Computed values

HSE06 run on CaBeMn3O8 (R-3m) finished: largest atomic moment = 2.72 μB, magnetisation = 0.00 T, lead of parallel spins over the best other order = -2 meV per magnetic atom
r2SCAN run on CsKCoH3 (Cmcm) finished: net magnetic moment = 0.00 μB per atom
r2SCAN run on Zr6MnRu3Al2O2 (R-3m), (10-17) surface finished: surface energy = 2.06 J/m²
r2SCAN+U run on MoReO6 (Pn-3) finished: calculated band gap = 0.00 eV
HSE06 run on Be2BCN (Pmmn) finished: calculated least direct gap = 2.40 eV
r2SCAN run on Cr6Pt (C2/m) finished: volume = 14.9 Å³ per atom
r2SCAN run on Li2Co2Rh2Ga5 (Cmcm) finished: shear modulus = 45 GPa, Young's modulus = 121 GPa
r2SCAN run on Sc2Zr (Cmcm) (remark: the magnetic order is undecided) finished: net magnetic moment = 0.20 μB per atom